Computed values

A Zn atom (neighbours O at 1.92, 1.95 and 2.08 Å; H at 1.62 Å; nearest metal In at 2.83 Å; 1.62 Å from the defect) at an O vacancy holding one H (charge -1; as H on metal; the missing O was bonded to 3 In and 1 Zn; nearest metals In at 1.8 Å, In at 2.2 Å, Zn at 2.2 Å, In at 2.3 Å and Zn at 3.7 Å) in amorphous mixed oxide of indium, gallium and zinc in the atomic proportions 2:1:2 was studied in r2SCAN ΔSCF (remark: not checked against measurements; a learned potential made the glass; it may ionize in a larger cell; metals trap two of the electrons, and in HSE06 such forms are almost never as stable as charge +1; without the cell's charged background, about 0.2 eV higher per unit of positive charge), where its Zn 2p binding energy relative to the average for zinc in the defect-free film equals 0.19 eV.